Calculated properties

Q: What does WC give for the orthorhombic CuLi4NCl2(100) surface in Immm, No. 71 (d_slab = 9.0 Å)?
A: The electron work function is 3.24 eV.

Q: What does GGA-PBEsol give for the monoclinic Ni2Pt2W(100) surface in C2/m, No. 12 (d_slab = 9.0 Å)?
A: The electron work function is 5.11 eV.

Q: What does GGA-PBEsol give for the (010) surface of VCoGe in Pnma (3.6 Å film)?
A: The electron work function is 4.70 eV.

Q: What does GAM give for a film, in (11-20) orientation, of Al4PtCo2Ru (around 8 Å thick, {110} surface in the parent cubic setting, substitutional Ge on the outermost Al sites)?
A: The electron work function is 4.59 eV.

Task: estimate the HSE06 hybrid DFT result for the orthorhombic BiIn2Sr(001) surface in Pmmn, No. 59 (d_slab = 15.2 Å).
Answer: electron work function 3.39 eV

Task: estimate the v2-sregTM result for the tetragonal Al3CuRu2(100) surface in P4/nmm, No. 129 (d_slab = 6.3 Å).
Answer: electron work function 4.88 eV

Q: What does HSE06 hybrid DFT give for the (0001) surface of Ti6Al2O in P-3m1 (18.5 Å film)?
A: The electron work function is 4.50 eV.

Task: estimate the HSE06 hybrid DFT result for the rock-salt YS(001) surface in Fm-3m, No. 225 (d_slab = 13.6 Å) (remark: doubtful).
Answer: electron work function 2.33 eV

Task: estimate the r2SCAN meta-GGA result for the orthorhombic ZrGe(010) surface in Cmcm, No. 63 (d_slab = 20.1 Å).
Answer: electron work function 3.39 eV

Task: estimate the r2SCAN+rVV10 result for the rhombohedral Pd3Te2(0001) surface in R32, No. 155 (d_slab = 7.9 Å).
Answer: electron work function 5.23 eV

Q: What does GGA-PBEsol give for the (100) surface of LaPtInGa2 in P4/nmm (8.8 Å film)?
A: The electron work function is 4.06 eV.

Q: What does HISS give for a film, in (100) orientation, of Al2Cu4Ag (slab thickness of about 8 Å, indexed in the ordered cell, Ag atoms nearest the surface replaced with Rh)?
A: The electron work function is 4.32 eV.